Simulation summary

rev-vdW-DF2 gives gaseous ZrC6H18IN3, the monomer of Zr2(NMe2)6I2 (from the crystal with space group P-1, 2 formula units per primitive cell) a dipole moment of 4.10 D.

HSE06 hybrid DFT gives the Al-vacancy pair (Al_Ga–V_Zn) in InGaZnO₄ (P2/m, no. 10) (Ga and Zn ordered in rows, charge -1, spin 1/2, about C1 symmetry, nucleus: O with 2 Ga at 1.87 to 2.15 Å and 2 Zn at 2.00 to 2.03 Å, 2.54 Å from the atom with the most spin) (remark: this charge is never the stable one) a ¹⁷O principal hyperfine coupling constant (smallest in magnitude) of 2.38 MHz, a ¹⁷O principal hyperfine coupling constant (middle by magnitude) of 2.58 MHz, a largest-magnitude principal value of the ¹⁷O hyperfine tensor of -35.5 MHz and a core-polarisation term of the isotropic ¹⁷O HFCC of 10.5 MHz.